Hf2Zr2N3(110) (C2/m, monoclinic), d_slab = 9.2 Å by HSE06 hybrid DFT → theoretical bandgap energy 0.00 eV
AgPSe(100) (Pnma, orthorhombic), d_slab = 12.3 Å by MS-PBEl → theoretical bandgap energy 0.00 eV
PdIn2, thin (111)-oriented layer, ~7 Å thick, outermost In replaced by Al by HSE06 hybrid DFT → theoretical bandgap energy 0.00 eV
Hf3TiNb2CoSb2 (Amm2) by r2SCAN+rVV10 → theoretical bandgap energy 0.00 eV
K4BeP2 (R-3m), (11-20) surface, 5.5 Å film by HSE06 hybrid DFT → theoretical bandgap energy 1.03 eV
RbMnP(100) (P4/nmm, tetragonal), d_slab = 13.4 Å by HSE12s → theoretical bandgap energy 0.00 eV
ZrPdNiSn(110) (F-43m, cubic), d_slab = 6.8 Å by vdW-DF3-opt2 → theoretical bandgap energy 0.00 eV
Pb5SSe3Te(010) (Cm, monoclinic), d_slab = 6.5 Å by HISS → theoretical bandgap energy 1.25 eV
Nb8Rh(110) (I4/mmm, tetragonal), d_slab = 6.8 Å by r2SCAN+rVV10 → theoretical bandgap energy 0.00 eV
Nb2PdS4 (P-1, triclinic) by DFT-LDA → theoretical bandgap energy 0.00 eV
BaSiF6 (Fm-3m) by HSE06 hybrid DFT → theoretical bandgap energy 9.04 eV
MnCuGa(11-20) (P6_3/mmc, hexagonal), d_slab = 8.2 Å by DFT-LDA → theoretical bandgap energy 0.00 eV
SnGeSe4 (P-42c, tetragonal) by r2SCAN+D3(BJ) → theoretical bandgap energy 0.84 eV
BaPdBiSb (Cmcm, orthorhombic) by vdW-DF3-opt2 → theoretical bandgap energy 0.00 eV
FrK2NbO4(100) (I-42m, tetragonal), d_slab = 6.5 Å by HSE06 hybrid DFT → theoretical bandgap energy 4.30 eV
Al5As4Sb (C2/m, monoclinic) by r2SCAN-L → theoretical bandgap energy 0.00 eV
HfNbC (Cm, monoclinic) by HSE06 hybrid DFT → theoretical bandgap energy 0.00 eV
VMoP2 (P-3m1, trigonal) by GGA-PBEsol → theoretical bandgap energy 0.00 eV
SrBiO2Br(010) (P2_1/m, monoclinic), d_slab = 6.4 Å by HSE12 (remark: doubtful: the cell's symmetry or starting geometry may have kept it from a lower structure) → theoretical bandgap energy 4.60 eV
Sc2NbZn (P4/mmm, tetragonal) by HSE06 hybrid DFT → theoretical bandgap energy 0.00 eV
NbFeNi2(100) (I4/mmm, tetragonal), d_slab = 5.4 Å by PBEsol+SOC → theoretical bandgap energy 0.00 eV
VBiO3(100) (Pnma, orthorhombic), d_slab = 5.6 Å by HSE06 hybrid DFT → theoretical bandgap energy 1.06 eV
Ta5Nb3 (P4/mmm) by BEEF-vdW → theoretical bandgap energy 0.00 eV
Pt2CuIn4(11-20) (R-3m, rhombohedral), d_slab = 8.6 Å by GGA-PBEsol → theoretical bandgap energy 0.00 eV